Pt<sub>3</sub>Au<sub>6</sub>ZnHg<sub>2</sub> [Cmm2]; DFT (PBEsol); DOS near E<sub>F</sub> (about ±0.4 eV): 0.319 states/eV per atom
Ti<sub>2</sub>S<sub>3</sub>Se [P-3m1]; r2SCAN meta-GGA; DOS near E<sub>F</sub> (about ±0.4 eV): 0.193 states/eV per atom
TiTaCN [P31m], lattice fixed to that of VTaCN; HSE06 hybrid DFT; DOS near E<sub>F</sub> (about ±0.4 eV): 0.277 states/eV per atom
Zn<sub>3</sub>Pt<sub>6</sub>CoNi<sub>2</sub> [C2/m], lattice fixed to that of Mg<sub>3</sub>Pt<sub>6</sub>CoNi<sub>2</sub>; HSE03; DOS near E<sub>F</sub> (about ±0.4 eV): 0.284 states/eV per atom; spin polarization P close to the Fermi level: -19.31 %; largest local magnetic moment (spin contribution): 2.602 μ_B
Nb2WMo9 [Immm]; r2SCAN meta-GGA; DOS near E<sub>F</sub> (about ±0.4 eV): 0.526 states/eV per atom; Γ-point frequency of the computational cell's topmost phonon branch: 269.1 cm-1
Ta<sub>2</sub>NbIrNi<sub>2</sub> [I4mm]; DFT-LDA; DOS near E<sub>F</sub> (about ±0.4 eV): 0.889 states/eV per atom
BaNbP<sub>2</sub>O<sub>8</sub> [C2/m], +2.25% [100] uniaxial strain; r2SCAN meta-GGA (remark: doubtful: a missing or small moment may come from starting with too little spin, or none); DOS near E<sub>F</sub> (about ±0.4 eV): 0.440 states/eV per atom
Au<sub>2</sub>NiAg<sub>3</sub>In<sub>2</sub> [C222]; vdW-DF-cx; DOS near E<sub>F</sub> (about ±0.4 eV): 0.406 states/eV per atom; excess enthalpy over a mechanical mixture of I-4m2 AuAg<sub>2</sub>In and I-4m2 AuNi<sub>2</sub>In: 37.22 meV atom⁻¹
platinum(II) oxide (PtO) [P4<sub>2</sub>/mmc]; DFT-LDA; DOS near E<sub>F</sub> (about ±0.4 eV): 0.288 states/eV per atom
Sc<sub>2</sub>Ni<sub>3</sub>Rh<sub>3</sub>B<sub>4</sub> [Cmmm]; HSE06 hybrid DFT; DOS near E<sub>F</sub> (about ±0.4 eV): 0.266 states/eV per atom; isotropic shear modulus μ (Hill approximation): 127.0 GPa; E<sub>Hill</sub>: 321.5 GPa; Γ-point frequency of the computational cell's topmost phonon branch: 773.5 cm-1; Hill-averaged Poisson ratio: 0.266; aggregate compressional wave velocity V<sub>P</sub>: 7.301 km s⁻¹
dicobalt silicide (Co<sub>2</sub>Si) [Fm-3m]; r²SCAN-L; DOS near E<sub>F</sub> (about ±0.4 eV): 1.418 states/eV per atom
Ti2Mo2S5Te3 [P3m1], +1.5% uniaxial strain along [1-100]; r²SCAN+D3(BJ)-ATM; DOS near E<sub>F</sub> (about ±0.4 eV): 0.389 states/eV per atom; energy relative to the unstrained structure: 1.247 meV atom⁻¹; uniaxial stress σ (positive in tension): 1.458 GPa